Calculated properties

With LAK on r2SCAN geometries, we obtain for an O atom (bonded to 1 In, 1 Ga and 2 Zn; 2.10 Å from the defect) at an O vacancy holding one H (charge +1; as H on metal; the missing O was bonded to 3 Ga and 1 Zn; nearest metals Ga at 2.1 Å, Zn at 2.2 Å, Ga at 2.4 Å, Ga at 2.5 Å and Ga at 3.1 Å) in amorphous InGaZnO4 of low density (5.53 g/cm³) (remark: such values missed their lab check; a learned potential made the glass; the structure isn't a minimum in HSE06) a quadrupole coupling C_Q of ¹⁷O of -1.74 MHz.